Computed values

As measured, Hf0.5Zr0.5O2 (alloy, mixed orthorhombic/tetragonal) has a static permittivity of 61 (298 K, 10 nm ALD film, oxygen-deficient (0.1 s ozone dose), 1 kHz, zero bias, small-signal capacitance).
Task: estimate the PBE result for HfZrO4 (P-4m2) (+3% uniaxial strain along [001]).
Answer: static dielectric constant κ 137.6

Task: estimate the PBE result for YBiO4 (I41/amd) (remark: doubtful).
Answer: static dielectric constant κ 17.5

Measurements on unstrained GaN (P63mc) find a static permittivity of 9 (300 K).
Task: estimate the PBEsol result for wurtzite GaN (+1% uniaxial strain along [11-20]).
Answer: static dielectric constant κ 10.5

Task: estimate the r²SCAN result for YGaAlN3 (P3m1).
Answer: static dielectric constant κ 71.3

Task: estimate the r²SCAN result for GeC (P3m1) (-4.5% biaxial strain in the (0001) plane, other dimensions held).
Answer: static dielectric constant κ 9.9

Task: estimate the PBEsol result for Li2SrSnS4 (I-42m) (at 1 GPa).
Answer: static dielectric constant κ 10.4

Q: What does PBEsol give for CsAlO2 (Fd-3m)?
A: The static dielectric constant κ is 14.7.

Q: What does PBEsol give for ScInAlN3 (P3m1) (-0.5% biaxial strain in the (0001) plane)?
A: The static dielectric constant κ is 32.7.

Experimentally, RbBr (Fm-3m) has a static permittivity of 4.7 (NaCl type).
Q: What does RPBE give for rocksalt RbBr (Fm-3m)?
A: The static dielectric constant κ is 6.8.

Task: estimate the PBEsol result for PbFBr (P4/nmm) (on the lattice of PbFCl).
Answer: static dielectric constant κ 24.7

Task: estimate the PBEsol result for Na2HCl (R-3m).
Answer: static dielectric constant κ 8.9

Q: What does PBEsol give for NaBiS2 (R-3m) (-1.6% biaxial strain in the (0001) plane)?
A: The static dielectric constant κ is 33.9.

Experiment gives unstrained ZnSe (zincblende, F-43m) a static permittivity of 9.2.
Task: estimate the PBEsol result for ZnSe (F-43m) (on the lattice of ZnS).
Answer: static dielectric constant κ 8.8

Task: estimate the PBE result for GeTiO4 (F-43m).
Answer: static dielectric constant κ 5.3

Q: What does PBE+D3(BJ) give for AlCl3 (C2/m) (+1% uniaxial strain along [010], other dimensions held)?
A: The static dielectric constant κ is 5.7.

Experimentally, InP (cubic, F-43m) has a static permittivity of 12.5 (298 K).
Task: estimate the PBEsol result for wurtzite InP (remark: doubtful).
Answer: static dielectric constant κ 14.2